## triclinic C12H14Cl4N4O2Pt (P-1), at 6 GPa
HSE06+D3(BJ) results
computed lowest direct bandgap: 2.669 eV

## orthorhombic TiSe3 (Cmcm)
vdW-DF3-opt1 results
E_f: -0.87 eV per atom